Simulation summary

Calculations on the boron–krypton neutral-atom pair in isolation (lowest electronic state found, unrestricted calculation) with scalar-relativistic r2SCAN yield a net number of unpaired spins at a separation of 1.5 Å of 1, a net number of unpaired spins at a separation of 1.6 Å of 1, a net number of unpaired spins at a separation of 1.8 Å of 1, a net number of unpaired spins at a separation of 2 Å of 1, a net number of unpaired spins at a separation of 2.2 Å of 1 and a net number of unpaired spins at a separation of 2.4 Å of 1.

Calculations on 4H-SiC (P63mc) with a substitutional P concentration of 1.3×10²¹/cm³ (2.78% of Si lattice sites) (ordered neutral k-site dopants, 4 C neighbors, undoped-host lattice (r2SCAN), site sym. 3m, w/o SOC) with LAK on r2SCAN geometries (remark: not checked against measurements; another form is close in energy, and other methods may prefer it) yield an impurity potential seen by electrons 0.40 eV from E_C at a crystal momentum transfer of 0.79 Å⁻¹ (rms matrix element × V_cell) of 25 eV Å³.

With rev-vdW-DF2, we obtain for Al(ads) on NiAl(110), mixed Al–Ni termination (cell cross-section 0.94 nm^2) (remark: lies above a mixture of thinner and denser layers in rev-vdW-DF2) a work function at a coverage of 4.3 per nm² of 4.50 eV, an average Bader charge per adsorbate at a coverage of 4.3 nm⁻² of 0.65 e, a work function at a coverage of 6.4 per nm² of 4.60 eV, an average Bader charge per adsorbate at a coverage of 6.4 nm⁻² of 0.40 e, a work function at a coverage of 8.5 per nm² of 4.44 eV and an average Bader charge per adsorbate at a coverage of 8.5 nm⁻² of 0.40 e.

Calculations on polar orthorhombic (Pca21) HfO2 with La on 12.5% of the cation sites, Ti on 6.25% of the cation sites and compensating vacancies on 3.12% of the O sites (stress-free, one quasi-random Hf26La4Ti2O62 cell, uniform polarization reversal with oxygen crossing the cation planes, through Pbcm) with r2SCAN+rVV10 (remark: this method missed its lab check; the polar phase is strongly distorted; includes an atom's hop to another site; real films switch at far lower fields) yield an intrinsic coercive field for forward switching, from the steepest slope of the energy path of 21.6 MV/cm and an E_c,int from the path's maximum slope, backward direction of 16.6 MV/cm.

With r2SCAN on r2SCAN+rVV10 geometries, we obtain for a free-standing slab model of the anatase (I41/amd) TiO2 (001) surface containing 6 cation layers (2×2 slab, coverage of 3 HF per 57 Å² on each face) (remark: not checked against measurements; these methods wrongly put other TiO2 phases below rutile) a total energy referenced to the bulk P42/mnm rutile phase and isolated HF molecules (T = 0 K) of -136.1 meV per cation and an E_bulk(parent crystal) − E_bulk(rutile, P42/mnm) of -42.5 meV per cation.

With r2SCAN ΔSCF, we obtain for an In atom (neighbours O at 2.09, 2.16, 2.16, 2.18, 2.18 and 2.52 Å; nearest metal Ga at 3.06 Å) in amorphous InGaZnO4 of low density (5.53 g/cm³) (defect-free, quenched sample 6) (remark: not checked against measurements; a learned potential made the glass) an In 3d core-level shift (CLS) from the mean In binding energy in the pristine film of -0.03 eV.

Calculations on butanoic acid adsorbed on amorphous Si3N4 with 4.3 NH2 and 4.3 NH per 100 Å² of surface (simulation cell cross-section 1.16 nm²) with rev-vdW-DF2//r2SCAN+rVV10 (remark: not checked against measurements; one patch of a glass that a learned potential made; the slab has a lower form) yield a molecular E_ads, negative for exothermic adsorption of -1.03 eV.

With PBE0-D3(BJ), we obtain for the gas-phase reaction Si(allyl)(NMe2)3 → Si(NMe2)3 + allyl a shortest Si-C bond length to the leaving ligand in the reactant of 1.890 angstrom, a longest silicon-carbon distance to the departing ligand in the reactant of 3.761 angstrom, a total WMBO to the leaving ligand of 0.81, a relaxed force constant of the breaking bond of 256 N/m, a total Bader charge of the departing ligand in the reactant complex of -0.72 e and an electronic dissociation energy to unrelaxed fragments of 386 kJ mol⁻¹.

With PBEsol + Boltzmann transport with a constant mean free path, we obtain for Ni1 P2 Zr2 in #194 (cell and coordinates from the r²SCAN meta-GGA) (remark: not checked against measurements) a relative resistivity change in a transverse magnetic field (orbital effect, averaged over three axes, B times mean free path of 100 T nm) of 3.3 %, a relative resistivity change in a transverse magnetic field (orbital effect, averaged over three axes, B times mean free path of 1000 T nm) of 98 %, a longitudinal orbital MR (three-axis average, field × mean free path = 100 T nm) of 1.3 % and a longitudinal orbital MR (three-axis average, field × mean free path = 1000 T nm) of 16 %.

Calculations on the reaction O-H* + HfI4 → O-HfI3* + HI at a full inhibitor layer of butylphosphonic acid (bound by BuPO3H2 + OH* → PC4H10O3* + H2O; 3.4 per nm²) on non-crystalline SiO2 with 4.1 surface OH groups per square nanometer (lateral cell area 1.45 nm², under 10 Pa of gas) with transition-state theory on optB88-vdW//r2SCAN+rVV10 (remark: not checked against measurements; an unconfirmed saddle; one patch of a glass that a learned potential made; the slab has a lower form; with estimated vibrations) yield a log10 k_fwd (k_fwd in s⁻¹, adsorbed reactant) at 250 °C of -12.4.

Calculations on the BF2-OSi(OH)3 + HF2⁻ reaction in water (B–O cleavage, borosilicate glass cluster model) (1 M etchant, 3 more waters treated explicitly, associative channel) with PBE0-D3(BJ)/SMD//B3LYP-D4 (remark: this method missed its lab check) yield a ΔG(separated reactants → intermediate adduct) at 25 °C of -67.7 kJ mol⁻¹ and a Gibbs free energy change from the separated reactants to the product complex at 25 °C of -80.0 kJ mol⁻¹.

Calculations on the etch step (*Si)CF3 + HF(g) → *SiF + CHF3(g) (HF breaking the last C-Si back bond; once the site has reacted with 2 F2; C in place of the reacting Si atom) on F/Si(100)-(2×1) with F-Si-Si-F dimers (supercell cross-section 1.18 nm²) with HSE06-D3(BJ)//r2SCAN+rVV10 (remark: its k-points omit Γ, so the gap may be too wide) yield a calculated electronic band gap of the thin slab prior to the step, with surface states included of 2.06 eV, a slab HOMO energy vs. vacuum before the reaction step of -7.23 eV, a slab conduction band minimum (CBM) including surface states, relative to vacuum, before reaction of -5.17 eV and a calculated electronic band gap of the thin slab in the transition structure, with surface states included of 1.87 eV.